DFT results

Calculations on AcCs2LaS4 [P2/m] with r2SCAN+SOC (remark: doubtful) yield a CBM effective mass of 0.57 m_0.
Calculations on Al2BeSeTe3 [P1] with r2SCAN+rVV10 yield a CBM effective mass of 0.36 m_0.
With PBEsol, we obtain for La2O8TaV [I-4m2] a CBM effective mass of 1.60 m_0.
Calculations on CoLi3O4 [Cmmm] with HISS (remark: not the ground state; doubtful) yield a CBM effective mass of 1.39 m_0.
With rVV10, we obtain for GaInSe3 [Cmc21] a CBM effective mass of 0.08 m_0.
Calculations on Cd2Cl7K3 [I4/mmm] with PBEsol yield a CBM effective mass of 0.43 m_0.
Calculations on BHg2LiSe4 [I-4] with PBEsol yield a CBM effective mass of 0.12 m_0.
With r²SCAN, we obtain for B4GaN3P2 [Imm2] a CBM effective mass of 0.46 m_0.
With PBEsol, we obtain for KIrTe2 [P-3m1] a CBM effective mass of 0.27 m_0.
With PBEsol, we obtain for AsBrCl5MgRb [P1] a CBM effective mass of 1.50 m_0.
With r²SCAN, we obtain for BaH5La [C2/c] a CBM effective mass of 1.37 m_0.
With PBEsol, we obtain for AlC2CsOS5 [P1] (remark: doubtful) a CBM effective mass of 1.05 m_0.